r2SCAN gives Rb2TiF6 [P-3m1] an electronic dielectric constant of 2.27, a lowest optical phonon frequency ω$_{opt}$(Γ) of 73 cm⁻¹, a wavenumber of the highest vibrational mode at the Brillouin zone center with TO–LO splitting of 664 cm⁻¹, a lowest IR-active phonon frequency of 85 cm⁻¹ and a static birefringence Δn(0) of 0.10. r2SCAN gives K$_{2}$Ti$_{2}$O$_{5}$ [C2/m] an electronic dielectric constant of 3.35, a frequency of the lowest-lying optical mode of -4 cm⁻¹, a wavenumber of the highest vibrational mode at the Brillouin zone center with TO–LO splitting of 937 cm⁻¹, a maximum principal refractive index n$_{max}$ of 1.88 and a maximum principal value of the titanium Born effective charge tensor of 4.72 e. r2SCAN gives KVTeO$_{6}$ [Pnma] an electronic dielectric constant of 4.30. r2SCAN predicts that BaPbCl4 [I41/amd] has an electronic dielectric constant of 3.47, a lowest optical phonon frequency ω$_{opt}$(Γ) of 25 cm⁻¹, a wavenumber of the highest vibrational mode at the Brillouin zone center with TO–LO splitting of 201 cm⁻¹ and an average frequency ω$_{avg}$ of the polar lattice vibrations of 33 cm⁻¹. r2SCAN gives Hf$_{3}$SiO$_{8}$ [Cm] an electronic dielectric constant of 4.35, a lowest optical phonon frequency ω$_{opt}$(Γ) of 93 cm⁻¹, a wavenumber of the highest vibrational mode at the Brillouin zone center with TO–LO splitting of 935 cm⁻¹ and an average frequency ω$_{avg}$ of the polar lattice vibrations of 193 cm⁻¹. r2SCAN predicts that Na$_{2}$TlAlTe$_{4}$ [I-42m] has an electronic dielectric constant of 9.45. r2SCAN predicts that NaSbF6 [R-3] has an electronic dielectric constant of 1.93. r2SCAN gives KTaO3 [Pm-3m] an electronic dielectric constant of 4.90. Experimentally, it has an electronic permittivity of 4.592.